Relaxed structures from a DFT study of P on Ga's site at the As core of the 30° Shockley partial in GaAs (F-43m)

They can include metastable forms and reference structures, such as a clean host or a free molecule. Learned potentials proposed many of the starting structures, and made any amorphous part.

The defect in the dipole's cell (As288Ga287P, charge -2), relaxed in r2SCAN:
576
Lattice="21.4436 -19.6645 0.9696 20.3312 19.6645 -0.8532 0 0 16.0337" pbc="T T T"
As 12.497 9.438 -0.385
Ga 28.728 10.256 -0.276
As 17.178 6.128 -0.198
As 24.146 6.13 -0.155
Ga 19.498 6.939 -0.159
Ga 26.453 6.952 -0.204
As 19.489 9.396 -0.169
As 26.43 9.405 -0.205
Ga 14.831 10.228 -0.246
Ga 21.807 10.216 -0.158
As 14.863 12.687 -0.213
Ga 24.206 3.676 -0.102
As 21.827 12.673 -0.12
Ga 17.195 13.492 -0.134
Ga 24.144 13.501 -0.144
As 24.201 15.956 -0.067
Ga 22.021 0.401 0.041
As 17.263 15.946 -0.046
Ga 19.597 16.777 -0.016
Ga 15.041 0.423 0.122
As 17.559 -3.694 0.226
Ga 26.859 -2.852 0.231
As 12.713 -0.394 0.338
As 31.645 -3.576 0.388
Ga 12.913 -2.862 0.392
Ga 10.681 -6.129 0.499
Ga 31.625 -6.058 0.482
As 10.633 -3.675 0.501
As 8.389 -6.971 0.612
Ga 6.193 -2.876 0.731
Ga 34.004 -2.804 0.857
As 6.393 -0.414 0.862
Ga 4.093 0.422 0.953
As 41.223 -0.425 1.108
Ga 38.938 0.411 1.166
As 4.245 2.884 1.186
Ga 6.595 3.698 1.233
As 34.164 -0.363 1.28
As 6.644 6.161 1.341
As 11.241 2.795 1.43
Ga 34.489 3.744 1.507
As 34.528 6.184 1.539
Ga 8.984 6.965 1.51
Ga 11.328 10.267 1.598
As 32.188 2.996 1.674
Ga 13.557 3.636 1.724
As 13.649 6.113 1.686
Ga 29.904 7.002 1.673
As 29.887 9.439 1.699
Ga 27.671 3.683 1.847
As 27.616 6.138 1.79
Ga 15.978 6.927 1.785
Ga 22.981 6.941 1.849
As 15.992 9.394 1.77
As 22.963 9.396 1.842
Ga 18.318 10.209 1.831
Ga 25.275 10.22 1.81
As 25.284 12.673 1.848
As 30.04 -0.403 1.949
As 18.409 2.848 1.894
As 25.373 2.859 1.905
Ga 20.721 3.667 1.911
As 20.668 6.122 1.852
As 18.348 12.669 1.871
Ga 20.671 13.492 1.892
As 23.214 -0.42 2.045
Ga 25.512 0.406 2.005
As 20.736 15.948 1.976
Ga 23.062 16.785 1.958
As 16.267 -0.435 2.095
Ga 18.557 0.399 2.051
As 18.735 -16.791 2.211
Ga 21.05 -15.962 2.175
As 21.043 -3.689 2.195
Ga 16.393 -2.887 2.229
Ga 23.353 -2.87 2.19
As 21.112 -13.506 2.251
Ga 16.502 -12.676 2.315
Ga 23.435 -12.686 2.255
As 16.506 -10.229 2.342
As 23.454 -10.228 2.286
Ga 18.815 -9.412 2.296
Ga 25.779 -9.412 2.323
As 18.793 -6.96 2.283
As 25.769 -6.953 2.301
Ga 21.102 -6.142 2.26
As 14.112 -3.748 2.341
As 28.05 -3.67 2.278
Ga 30.372 -2.816 2.314
Ga 14.158 -6.186 2.363
Ga 28.093 -6.126 2.367
Ga 32.169 0.656 2.374
As 30.444 -10.226 2.461
Ga 11.867 -9.419 2.454
As 11.844 -6.975 2.478
As 32.795 -6.921 2.524
P 11.809 0.405 2.47
Ga 7.26 -6.159 2.645
Ga 9.605 -2.87 2.597
Ga 35.139 -6.144 2.75
As 7.3 -3.714 2.719
As 35.195 -3.687 2.84
Ga 7.629 0.445 2.849
Ga 37.554 -2.89 2.937
As 2.9 -0.414 2.94
Ga 0.601 0.416 3.014
As 37.79 -0.437 3.149
Ga 35.508 0.364 3.247
As 7.761 2.881 3.249
As 9.815 -0.534 3.274
Ga 10.156 3.587 3.443
As 35.618 2.852 3.46
As 10.155 6.078 3.54
Ga 33.375 6.994 3.557
As 12.491 9.41 3.629
Ga 31.079 3.849 3.688
As 31.046 6.262 3.681
Ga 12.476 6.929 3.665
Ga 28.727 10.211 3.73
As 14.848 2.799 3.773
As 28.835 2.865 3.839
As 17.162 6.101 3.803
As 24.147 6.122 3.85
Ga 19.485 6.924 3.846
Ga 26.453 6.944 3.8
As 19.481 9.383 3.836
As 26.423 9.391 3.802
Ga 14.822 10.218 3.762
Ga 21.8 10.208 3.849
As 14.851 12.684 3.797
As 21.901 2.85 3.923
Ga 17.176 3.636 3.861
Ga 24.203 3.669 3.902
As 21.821 12.666 3.887
Ga 17.184 13.489 3.877
Ga 24.136 13.495 3.866
As 24.191 15.951 3.944
Ga 22.044 0.399 4.036
Ga 28.909 0.385 3.974
As 17.246 15.945 3.972
Ga 19.58 16.777 3.992
As 19.752 -0.423 4.058
As 26.624 -0.417 4.051
Ga 15.103 0.353 4.1
As 22.198 -16.785 4.169
Ga 17.582 -15.969 4.232
Ga 24.533 -15.962 4.172
As 17.577 -3.702 4.228
As 24.53 -3.69 4.217
Ga 19.873 -2.873 4.188
Ga 26.846 -2.861 4.247
As 17.643 -13.511 4.302
As 24.593 -13.501 4.258
Ga 19.955 -12.689 4.264
Ga 26.928 -12.686 4.313
As 19.969 -10.233 4.296
As 26.952 -10.22 4.341
Ga 22.286 -9.414 4.288
As 22.268 -6.958 4.272
Ga 17.629 -6.153 4.289
Ga 24.587 -6.144 4.291
As 12.909 -0.702 4.312
As 13.042 -10.236 4.432
Ga 15.35 -9.428 4.36
Ga 29.284 -9.393 4.444
As 15.33 -6.987 4.359
As 29.296 -6.92 4.399
As 31.658 -3.576 4.394
Ga 12.995 -3.104 4.427
Ga 10.699 -6.24 4.538
Ga 31.629 -6.059 4.49
As 8.386 -7.018 4.625
As 10.678 -3.82 4.576
Ga 6.176 -2.87 4.745
As 6.378 -0.406 4.842
Ga 34.041 -2.843 4.85
Ga 32.25 0.651 4.857
Ga 4.077 0.416 4.957
As 41.182 -0.422 5.112
Ga 38.888 0.411 5.195
As 4.244 2.877 5.203
As 34.372 -0.43 5.275
Ga 6.596 3.685 5.259
As 6.643 6.147 5.358
Ga 34.508 3.749 5.481
As 34.533 6.187 5.539
Ga 8.992 6.921 5.516
As 11.367 2.716 5.594
As 32.223 2.974 5.637
Ga 11.324 10.256 5.606
As 13.659 6.082 5.698
Ga 29.897 6.998 5.716
As 29.887 9.429 5.725
Ga 13.685 3.598 5.765
Ga 27.661 3.683 5.826
As 27.609 6.136 5.799
Ga 15.985 6.915 5.792
As 15.989 9.381 5.775
As 22.954 9.385 5.849
Ga 18.315 10.199 5.837
Ga 25.265 10.199 5.819
As 30.235 -0.347 5.945
As 18.409 2.845 5.888
As 25.364 2.857 5.913
Ga 20.72 3.664 5.911
As 20.666 6.118 5.857
Ga 22.979 6.933 5.853
As 25.261 12.646 5.858
As 18.343 12.658 5.875
Ga 20.664 13.484 5.898
Ga 25.475 0.405 6.04
As 20.721 15.94 5.979
Ga 23.041 16.781 5.962
As 16.33 -0.444 6.091
As 23.189 -0.422 6.067
Ga 18.602 0.398 6.054
As 18.722 -16.789 6.222
Ga 21.041 -15.962 6.185
As 21.04 -3.69 6.207
Ga 16.434 -2.897 6.24
Ga 23.348 -2.872 6.201
Ga 11.626 0.3 6.203
As 21.106 -13.504 6.261
Ga 16.506 -12.676 6.322
Ga 23.43 -12.683 6.263
As 23.452 -10.223 6.295
Ga 18.813 -9.412 6.306
Ga 25.779 -9.406 6.335
As 18.791 -6.961 6.296
As 25.774 -6.945 6.31
Ga 21.099 -6.142 6.271
As 28.071 -3.65 6.284
Ga 30.398 -2.779 6.313
As 16.507 -10.231 6.358
Ga 14.195 -6.245 6.407
Ga 28.102 -6.112 6.375
As 14.185 -3.818 6.399
As 30.448 -10.258 6.467
Ga 11.887 -9.488 6.468
As 11.892 -7.068 6.485
As 32.789 -6.929 6.534
Ga 7.235 -6.208 6.647
Ga 9.556 -3.041 6.643
As 7.238 -3.772 6.728
Ga 35.13 -6.148 6.767
As 35.177 -3.688 6.873
As 2.86 -0.417 6.928
Ga 37.53 -2.879 6.953
Ga 0.579 0.417 6.999
Ga 7.362 0.401 6.958
As 37.707 -0.418 7.19
As 9.535 -0.647 7.27
Ga 35.413 0.445 7.329
As 7.758 2.833 7.273
As 35.597 2.903 7.481
Ga 10.165 3.548 7.545
As 10.156 6.049 7.554
Ga 33.378 6.963 7.575
As 12.489 9.396 7.634
Ga 31.079 3.723 7.677
As 31.067 6.171 7.682
Ga 12.481 6.914 7.672
Ga 28.724 10.225 7.74
As 14.932 2.834 7.819
As 28.805 2.885 7.838
As 17.182 6.122 7.814
Ga 26.45 6.938 7.812
As 19.483 9.39 7.846
As 26.425 9.387 7.812
Ga 14.822 10.206 7.768
As 14.853 12.67 7.802
Ga 28.99 0.443 7.91
As 21.9 2.851 7.932
Ga 17.24 3.666 7.878
Ga 24.203 3.672 7.911
As 24.143 6.123 7.86
Ga 19.5 6.935 7.855
Ga 21.8 10.207 7.858
As 21.809 12.661 7.896
Ga 17.185 13.482 7.88
Ga 24.121 13.482 7.875
As 26.687 -0.402 8.031
As 17.248 15.938 7.968
As 24.151 15.934 7.951
Ga 19.579 16.773 7.997
As 19.747 -0.422 8.086
Ga 15.2 0.394 8.079
Ga 22.034 0.4 8.061
As 22.192 -16.785 8.174
Ga 17.578 -15.962 8.247
Ga 24.525 -15.958 8.181
As 24.535 -3.68 8.226
Ga 19.879 -2.873 8.207
Ga 26.852 -2.848 8.247
As 12.959 -0.478 8.165
As 17.638 -13.505 8.317
As 24.589 -13.499 8.264
Ga 19.95 -12.685 8.274
Ga 26.926 -12.694 8.326
As 19.967 -10.228 8.307
As 26.951 -10.226 8.349
Ga 22.283 -9.408 8.297
As 22.268 -6.952 8.282
Ga 17.634 -6.154 8.309
Ga 24.588 -6.135 8.298
As 17.586 -3.702 8.255
Ga 15.354 -9.45 8.39
Ga 29.285 -9.407 8.444
As 15.345 -7.011 8.406
As 29.293 -6.929 8.404
As 31.643 -3.579 8.404
Ga 12.996 -2.936 8.351
As 13.046 -10.266 8.462
Ga 10.741 -6.32 8.508
Ga 31.623 -6.062 8.499
As 10.765 -3.916 8.529
As 8.396 -7.008 8.629
Ga 6.123 -2.894 8.755
Ga 34.003 -2.805 8.873
As 6.163 -0.427 8.91
Ga 3.921 0.432 8.987
As 41.197 -0.427 9.108
Ga 38.919 0.409 9.173
As 4.225 2.88 9.215
As 34.169 -0.364 9.297
Ga 6.6 3.662 9.281
As 6.639 6.131 9.37
Ga 34.49 3.743 9.531
Ga 8.989 6.915 9.525
As 34.528 6.183 9.571
Ga 11.325 10.252 9.61
As 11.42 2.786 9.653
As 32.187 2.995 9.694
As 13.68 6.12 9.711
Ga 29.904 6.994 9.693
As 29.893 9.43 9.719
As 9.586 -0.643 9.835
Ga 13.73 3.656 9.784
As 27.615 6.135 9.808
Ga 16.005 6.937 9.804
As 15.996 9.397 9.788
Ga 18.32 10.209 9.848
Ga 25.271 10.208 9.824
As 18.426 2.855 9.911
As 25.369 2.859 9.923
Ga 20.733 3.671 9.926
Ga 27.669 3.68 9.865
As 20.673 6.124 9.868
Ga 22.984 6.939 9.865
As 22.96 9.391 9.858
As 18.339 12.666 9.887
As 25.271 12.656 9.86
Ga 20.66 13.486 9.91
As 30.042 -0.401 9.967
Ga 25.508 0.407 10.028
As 20.708 15.94 9.993
Ga 23.024 16.777 9.976
As 16.311 -0.423 10.123
As 23.208 -0.416 10.075
Ga 11.779 0.373 10.129
Ga 18.59 0.407 10.08
As 18.724 -16.793 10.225
Ga 21.037 -15.959 10.189
As 21.044 -3.685 10.226
Ga 16.418 -2.874 10.249
Ga 23.352 -2.867 10.214
As 21.105 -13.503 10.266
Ga 16.502 -12.68 10.345
Ga 23.425 -12.681 10.269
As 23.448 -10.224 10.301
Ga 18.814 -9.409 10.321
Ga 25.773 -9.408 10.338
As 18.793 -6.956 10.317
As 25.765 -6.949 10.316
Ga 21.102 -6.138 10.285
As 28.047 -3.664 10.29
Ga 30.371 -2.813 10.329
As 16.509 -10.234 10.387
Ga 14.168 -6.165 10.396
Ga 28.088 -6.118 10.375
As 14.134 -3.712 10.367
Ga 32.173 0.655 10.392
As 30.447 -10.261 10.469
Ga 11.89 -9.473 10.486
As 11.889 -7.046 10.511
As 32.793 -6.932 10.537
Ga 9.586 -3.026 10.474
Ga 7.245 -6.186 10.651
As 7.261 -3.747 10.716
Ga 35.136 -6.151 10.765
As 35.193 -3.692 10.856
Ga 7.496 0.365 10.86
Ga 37.552 -2.892 10.955
As 2.79 -0.423 10.971
Ga 0.524 0.419 11.037
As 37.795 -0.44 11.171
Ga 35.513 0.361 11.268
As 7.8 2.808 11.276
As 35.618 2.849 11.482
Ga 10.177 3.58 11.589
As 10.155 6.079 11.565
Ga 33.377 7 11.595
As 12.492 9.412 11.643
Ga 31.081 3.852 11.709
As 31.048 6.266 11.703
Ga 12.483 6.933 11.686
Ga 28.736 10.231 11.743
As 14.927 2.856 11.838
As 17.186 6.131 11.827
Ga 26.457 6.952 11.818
As 26.431 9.401 11.818
Ga 14.825 10.222 11.78
As 14.85 12.686 11.814
As 21.902 2.855 11.946
As 28.836 2.868 11.858
Ga 17.239 3.675 11.893
Ga 24.205 3.673 11.923
As 24.151 6.127 11.869
Ga 19.505 6.94 11.865
As 19.489 9.396 11.854
Ga 21.806 10.213 11.866
As 21.819 12.668 11.902
Ga 17.185 13.49 11.896
Ga 24.133 13.493 11.878
As 24.178 15.946 11.947
Ga 28.912 0.387 11.993
As 17.245 15.946 11.992
Ga 19.578 16.776 12.018
As 19.734 -0.413 12.108
As 26.626 -0.414 12.071
Ga 15.109 0.408 12.09
Ga 22.034 0.404 12.07
As 22.177 -16.784 12.182
Ga 24.51 -15.951 12.189
As 24.532 -3.687 12.238
Ga 19.866 -2.865 12.218
As 12.831 -0.402 12.245
Ga 17.581 -15.974 12.253
As 17.646 -13.517 12.326
As 24.581 -13.494 12.27
Ga 19.955 -12.69 12.284
Ga 26.918 -12.687 12.329
As 19.972 -10.233 12.317
As 26.949 -10.219 12.349
Ga 22.287 -9.413 12.307
As 22.271 -6.957 12.293
Ga 17.623 -6.134 12.319
Ga 24.588 -6.14 12.308
As 17.565 -3.682 12.268
Ga 26.847 -2.858 12.265
Ga 15.343 -9.4 12.394
Ga 29.276 -9.377 12.431
As 15.318 -6.948 12.404
As 29.293 -6.908 12.398
As 31.66 -3.574 12.407
Ga 12.949 -2.862 12.35
As 13.043 -10.227 12.487
Ga 10.716 -6.195 12.496
Ga 31.629 -6.057 12.5
As 10.695 -3.765 12.505
As 8.403 -6.994 12.63
Ga 6.153 -2.864 12.753
Ga 34.043 -2.843 12.867
As 6.274 -0.405 12.871
Ga 4.004 0.421 12.945
Ga 32.255 0.65 12.876
As 41.175 -0.424 13.161
Ga 38.884 0.407 13.229
As 4.227 2.879 13.203
As 34.377 -0.431 13.295
Ga 6.591 3.66 13.268
As 6.639 6.14 13.356
Ga 34.51 3.749 13.504
Ga 8.96 7.004 13.492
As 34.537 6.188 13.568
Ga 11.325 10.273 13.615
As 11.376 2.853 13.692
As 32.225 2.975 13.655
As 13.678 6.134 13.722
Ga 29.901 7.018 13.734
As 29.889 9.455 13.744
As 9.451 -0.56 13.766
Ga 13.701 3.666 13.796
Ga 27.663 3.692 13.844
As 27.614 6.147 13.818
Ga 16.003 6.945 13.813
As 16.001 9.405 13.795
Ga 25.273 10.214 13.833
As 18.415 2.859 13.926
As 25.367 2.862 13.933
Ga 20.727 3.669 13.939
As 20.672 6.124 13.879
Ga 22.985 6.94 13.872
As 22.962 9.394 13.866
Ga 18.326 10.214 13.856
As 18.353 12.67 13.894
As 25.274 12.663 13.867
Ga 20.675 13.493 13.917
As 30.24 -0.346 13.961
As 20.739 15.948 13.999
Ga 23.064 16.786 13.982
As 16.229 -0.407 14.147
As 23.19 -0.42 14.09
Ga 18.537 0.409 14.094
Ga 25.478 0.408 14.06
As 18.721 -16.794 14.242
Ga 21.037 -15.962 14.204
As 21.039 -3.688 14.229
Ga 23.347 -2.87 14.222
Ga 11.554 0.428 14.24
As 21.108 -13.505 14.279
Ga 16.507 -12.673 14.341
Ga 23.43 -12.682 14.283
As 23.456 -10.223 14.312
Ga 18.816 -9.408 14.326
Ga 25.781 -9.403 14.346
As 18.791 -6.957 14.316
As 25.778 -6.943 14.324
Ga 21.101 -6.14 14.29
As 28.075 -3.65 14.298
Ga 16.383 -2.857 14.263
Ga 30.402 -2.779 14.329
As 16.509 -10.225 14.375
Ga 14.141 -6.115 14.41
Ga 28.105 -6.111 14.386
As 14.081 -3.653 14.386
As 30.434 -10.199 14.454
Ga 11.871 -9.405 14.498
As 11.848 -6.959 14.517
As 32.791 -6.916 14.547
Ga 9.536 -2.848 14.5
Ga 7.247 -6.174 14.651
As 7.268 -3.74 14.716
Ga 35.134 -6.141 14.785
As 35.181 -3.684 14.892
Ga 7.57 0.409 14.901
Ga 37.534 -2.878 14.976
As 2.899 -0.415 14.972
Ga 0.609 0.415 15.04
As 37.71 -0.419 15.223
As 7.772 2.871 15.271
Ga 35.416 0.442 15.353
As 35.602 2.899 15.5
Ga 10.095 3.791 15.548
As 10.123 6.23 15.518
Ga 33.372 6.99 15.589
Ga 31.081 3.73 15.692
As 31.067 6.181 15.697
Ga 12.478 6.967 15.687
Ga 28.995 0.444 15.925
As 14.896 2.863 15.854
As 28.808 2.888 15.854
Ga 17.217 3.67 15.906
As 26.695 -0.405 16.046
As 21.902 2.853 15.956
As 19.726 -0.421 16.098
As 22.198 -16.785 16.189
Ga 24.529 -15.959 16.192
As 24.541 -3.682 16.241
Ga 19.86 -2.872 16.219
Ga 17.583 -15.964 16.266
As 17.644 -13.507 16.331
As 24.594 -13.5 16.28
Ga 19.956 -12.687 16.293
Ga 26.93 -12.687 16.329
As 19.974 -10.23 16.322
Ga 22.29 -9.411 16.314
As 22.275 -6.955 16.298
Ga 17.62 -6.145 16.318
Ga 24.594 -6.138 16.314
As 26.953 -10.22 16.359
Ga 15.342 -9.418 16.385
As 15.318 -6.971 16.381
As 29.293 -6.918 16.42
As 13.033 -10.229 16.474
Ga 29.283 -9.391 16.458
